Simulation summary

Mg2Co2Si [P4/mbm] was studied in SevenNet-l3i5 (machine-learned potential), where its elastic tensor component C44 equals 41.40 GPa, its Poisson's ratio from the Hill-averaged bulk and shear moduli equals 0.355, its longitudinal sound speed in the polycrystalline material equals 5.736 km/s, its aggregate shear-wave velocity V_S equals 2.716 km/s and its Debye temperature derived from elastic moduli equals 374.4 K.
Nb2Ru7Co [P3m1, no. 156] was studied in PET-OMat-S (machine-learned potential), where its elastic tensor component C44 equals 78.26 GPa, its Poisson's ratio from the Hill-averaged bulk and shear moduli equals 0.316, its longitudinal sound speed in the polycrystalline material equals 5.833 km/s, its aggregate shear-wave velocity V_S equals 3.026 km/s and its Debye temperature derived from elastic moduli equals 414.6 K.
Within MACE-MPA-0 (machine-learned potential), La2SmAg [I4/mmm, no. 139] (remark: not the ground state) is found to have an elastic tensor component C44 of 25.71 GPa, a Poisson's ratio from the Hill-averaged bulk and shear moduli of 0.274, a longitudinal sound speed in the polycrystalline material of 3.000 km/s, an aggregate shear-wave velocity V_S of 1.675 km/s and a Debye temperature derived from elastic moduli of 175.9 K.
Ba2CdH6 [I4/mmm] was studied in SevenNet-l3i5 (machine-learned potential), where its elastic tensor component C44 equals 26.35 GPa, its Poisson's ratio from the Hill-averaged bulk and shear moduli equals 0.252, its longitudinal sound speed in the polycrystalline material equals 3.735 km/s, its aggregate shear-wave velocity V_S equals 2.151 km/s and its Debye temperature derived from elastic moduli equals 287.3 K.
Within SevenNet-0 (machine-learned potential), CaAu3Ni2 [P6/mmm, no. 191] (on the lattice of BaAu3Ni2) is found to have an elastic tensor component C44 of 22.69 GPa, a Poisson's ratio from the Hill-averaged bulk and shear moduli of 0.350, a longitudinal sound speed in the polycrystalline material of 3.470 km/s, an aggregate shear-wave velocity V_S of 1.667 km/s and a Debye temperature derived from elastic moduli of 207.3 K.
Ta8V [I4/mmm, no. 139] was studied in PET-OMat-S (machine-learned potential), where its elastic tensor component C44 equals 35.23 GPa, its Poisson's ratio from the Hill-averaged bulk and shear moduli equals 0.411, its longitudinal sound speed in the polycrystalline material equals 3.872 km/s, its aggregate shear-wave velocity V_S equals 1.505 km/s and its Debye temperature derived from elastic moduli equals 194.6 K.
Within Stillinger-Weber (force field), HgZn6Se7 [R3m] is found to have an elastic tensor component C44 of 22.40 GPa, a Poisson's ratio from the Hill-averaged bulk and shear moduli of 0.317, a longitudinal sound speed in the polycrystalline material of 4.077 km/s, an aggregate shear-wave velocity V_S of 2.112 km/s and a Debye temperature derived from elastic moduli of 245.8 K.
ZrTiCrC [P-6m2, no. 187] was studied in SevenNet-l3i5 (machine-learned potential) (remark: doubtful: it relaxed to a cell whose proportions differ from the given one's by over 8%), where its elastic tensor component C44 equals 40.04 GPa, its Poisson's ratio from the Hill-averaged bulk and shear moduli equals 0.360, its longitudinal sound speed in the polycrystalline material equals 6.104 km/s, its aggregate shear-wave velocity V_S equals 2.856 km/s and its Debye temperature derived from elastic moduli equals 394.2 K.
Within SevenNet-0 (machine-learned potential), ScOF (scandium oxide fluoride) [R-3m, no. 166] is found to have an elastic tensor component C44 of 95.33 GPa, a Poisson's ratio from the Hill-averaged bulk and shear moduli of 0.304, a longitudinal sound speed in the polycrystalline material of 7.242 km/s, an aggregate shear-wave velocity V_S of 3.845 km/s and a Debye temperature derived from elastic moduli of 572.0 K.
Within PBEsol, Hg4Zn2S3Te3 [P3m1, no. 156] is found to have an elastic tensor component C44 of 13.97 GPa, a Poisson's ratio from the Hill-averaged bulk and shear moduli of 0.353, a longitudinal sound speed in the polycrystalline material of 3.259 km/s, an aggregate shear-wave velocity V_S of 1.554 km/s and a Debye temperature derived from elastic moduli of 172.0 K.
Fe4IrNiSi2 [P-4m2, no. 115] was studied in PET-OMat-S (machine-learned potential), where its elastic tensor component C44 equals 103.8 GPa, its Poisson's ratio from the Hill-averaged bulk and shear moduli equals 0.351, its longitudinal sound speed in the polycrystalline material equals 5.652 km/s, its aggregate shear-wave velocity V_S equals 2.711 km/s and its Debye temperature derived from elastic moduli equals 398.7 K.
Within HSE06, TlGa2 [I4/mmm, no. 139] (remark: doubtful: it relaxed to a cell whose proportions differ from the given one's by over 8%) is found to have an elastic tensor component C44 of 4.50 GPa.